DFT results

compound	space group	system	method	remark	isotropic hyperfine parameter a for ¹⁷O [MHz]	axial component of the ¹⁷O hyperfine tensor, (A∥ − A$_{iso}$)/2 [MHz]
monoclinic hafnium oxide	#14	molybdenum on the hafnium site, charge +1, spin 1/2, about C1 symmetry, nucleus: O with 1 Mo at 1.93 Å and 2 Hf at 2.13 to 2.21 Å, 1.93 Å from the atom with the most spin	r2SCAN on HSE06 geometries	in a test radical the isotropic part was over 25% off the all-electron value	-2.36	-6.69